First-principles data

Q: What does GGA-PBEsol give for Ag₃Ir (#221)?
A: The density of states within about 0.4 eV of the Fermi level is 0.744 states/eV per atom, the Drude plasma energy (mean over directions) is 5.599 eV, the resistivity times mean free path, ρλ (mean over directions) is 8.620 10⁻¹⁶ Ω m² and the energy of mixing from Ir and Ag in the Fm-3m structure is 414.3 meV/atom.

Task: estimate the PBEsol+D3 result for CaGa₄ (#12).
Answer: density of states within about 0.4 eV of the Fermi level 0.236 states/eV per atom

Task: estimate the optB86b-vdW result for Ti₄ZnSiC₂ (#187).
Answer: density of states within about 0.4 eV of the Fermi level 0.523 states/eV per atom

Task: estimate the DFT-LDA result for InAl₃N₂AsP (#6).
Answer: density of states within about 0.4 eV of the Fermi level 0.099 states/eV per atom

Q: What does GGA-PBE give for RuCo₂NiSi₈ (#8)?
A: The density of states within about 0.4 eV of the Fermi level is 0.375 states/eV per atom.

Task: estimate the GGA-PBEsol result for CoNi₄AlSi₄ (#65).
Answer: density of states within about 0.4 eV of the Fermi level 0.368 states/eV per atom

Q: What does GGA-PBEsol give for Ti₄Si₃Ge (#10)?
A: The density of states within about 0.4 eV of the Fermi level is 0.586 states/eV per atom.

Q: What does GGA-PBE give for the point defect Caᵢ (q = 0) in SrCa₆Pb (#123) (simulation box of 32 atoms)?
A: The density of states within about 0.4 eV of the Fermi level is 0.876 states/eV per atom.

Task: estimate the r²SCAN result for the point defect Al_Cu (q = 0) in CoCuAl₂ (#123) (simulation box of 32 atoms).
Answer: density of states within about 0.4 eV of the Fermi level 0.241 states/eV per atom, spin polarisation near the Fermi level 3.82 %, net spin moment of the cell 4.743 μB and largest spin moment on one atom 0.770 μB

Task: estimate the AM05 result for Sn₂Si₆C₇Ge (#156).
Answer: density of states within about 0.4 eV of the Fermi level 0.111 states/eV per atom

Task: estimate the GFN1-xTB (tight binding) result for TiPtSe₄ (#164).
Answer: density of states within about 0.4 eV of the Fermi level 0.710 states/eV per atom

Q: What does GGA-PBEsol give for O substituting for N (next to 2 Nb and 4 Ta) in TaNb3CN3 (Pmm2) (8.33% O)?
A: The density of states within about 0.4 eV of the Fermi level is 0.296 states/eV per atom.

Task: estimate the GGA-PBEsol result for the point defect Liᵢ (q = 0) in rock salt NiO (simulation box of 32 atoms) (remark: doubtful: the cells may be in different spin or electronic states, so their differences needn't come from the stated change).
Answer: density of states within about 0.4 eV of the Fermi level 0.477 states/eV per atom, spin polarisation near the Fermi level -14.84 %, net spin moment of the cell 13.93 μB and largest spin moment on one atom 1.311 μB

Task: estimate the GGA-PBEsol result for the point defect Ag_Mg (next to 12 Mg) in LiMg₂ (#164) (substituted fraction x = 1/16).
Answer: density of states within about 0.4 eV of the Fermi level 0.441 states/eV per atom

Task: estimate the DFT-LDA result for the (11-20) surface of nickeline (NiAs) (film thickness 7.2 Å).
Answer: density of states within about 0.4 eV of the Fermi level 0.598 states/eV per atom

Task: estimate the r²SCAN result for the point defect Ga_Co (q = 0) in Heusler Co₂MnGa (#225) (simulation box of 32 atoms).
Answer: density of states within about 0.4 eV of the Fermi level 0.552 states/eV per atom, spin polarisation near the Fermi level 20.28 %, net spin moment of the cell 36.92 μB and largest spin moment on one atom 2.942 μB

Q: What does r²SCAN give for the point defect V_Cu (q = 0) (14-fold site) in NiCu₃Al₄ (#47) (simulation box of 32 atoms)?
A: The density of states within about 0.4 eV of the Fermi level is 0.201 states/eV per atom.

Q: What does GGA-PBE give for TaCoSb (F-43m) (remark: doubtful)?
A: The density of states within about 0.4 eV of the Fermi level is 1.026 states/eV per atom.

Task: estimate the BLYP result for the point defect V_W (q = 0) in ZrWN₂ (#187) (simulation box of 32 atoms).
Answer: density of states within about 0.4 eV of the Fermi level 0.387 states/eV per atom

Q: What does DFT-LDA give for Li₃Au (#225)?
A: The density of states within about 0.4 eV of the Fermi level is 0.335 states/eV per atom.

Q: What does GGA-PBEsol give for the point defect Al_Ge in CaGaGe (#194) (substituted fraction x = 1/12)?
A: The density of states within about 0.4 eV of the Fermi level is 0.206 states/eV per atom.

Q: What does DFT-LDA give for KAg (#123)?
A: The density of states within about 0.4 eV of the Fermi level is 0.183 states/eV per atom, the Drude plasma energy (mean over directions) is 3.125 eV, the Drude plasma energy (in the basal plane) is 3.177 eV, the Drude plasma energy (along c) is 3.018 eV, the resistivity times mean free path, ρλ (mean over directions) is 38.50 10⁻¹⁶ Ω m² and the resistivity times mean free path, ρλ (in the basal plane) is 36.45 10⁻¹⁶ Ω m².

Task: estimate the GGA-PBEsol result for TiNb3Li4 (R-3m) (under -1% of biaxial strain in the (111) plane).
Answer: density of states within about 0.4 eV of the Fermi level 0.639 states/eV per atom

Q: What does GGA-PBE give for a neutral Au-on-Zr antisite in A15 Zr3Au (Pm-3n) (32-atom cell) (remark: doubtful: the average over energy may be far from the value at the Fermi level itself, and can even change the other way)?
A: The density of states within about 0.4 eV of the Fermi level is 0.953 states/eV per atom.

Task: estimate the GGA-PBEsol result for IrCo₂NiSi₄ (#6).
Answer: density of states within about 0.4 eV of the Fermi level 0.381 states/eV per atom

Task: estimate the r²SCAN result for the point defect V_Ti (q = 0) in TiRuO₄ (#113) (simulation box of 24 atoms).
Answer: density of states within about 0.4 eV of the Fermi level 0.578 states/eV per atom

Q: What does r2SCAN+rVV10 give for the point defect Mo_W (site 3 of 3) in NbW₃Se₈ (#25) (substituted fraction x = 1/6) (remark: doubtful)?
A: The density of states within about 0.4 eV of the Fermi level is 0.238 states/eV per atom.

Q: What does GGA-PBE give for the point defect Zn_Ga (next to 3 As and 1 Sb) in Ga₃AsSb₂ (#156) (substituted fraction x = 1/12)?
A: The density of states within about 0.4 eV of the Fermi level is 0.139 states/eV per atom.

Q: What does GGA-PBEsol give for LaZn2Pt3 (Cmmm)?
A: The density of states within about 0.4 eV of the Fermi level is 0.445 states/eV per atom and the energy of mixing from LaZn5 and LaPt5 in the P6/mmm structure is -208.2 meV/atom.

Task: estimate the DFT-LDA result for the point defect V_S (q = 0) (6-fold site) in BiScSTe₂ (#160) (simulation box of 30 atoms).
Answer: density of states within about 0.4 eV of the Fermi level 0.325 states/eV per atom

Q: What does BLYP give for Si₂CGe (#160) (biaxially strained by +0.5% in the ordered crystal's own (0001) plane)?
A: The density of states within about 0.4 eV of the Fermi level is 0.180 states/eV per atom.

Task: estimate the GGA-PBEsol result for Sb substituting for Te (9-fold site) in TaW3S6Te2 (P3m1) (1 in 6).
Answer: density of states within about 0.4 eV of the Fermi level 0.197 states/eV per atom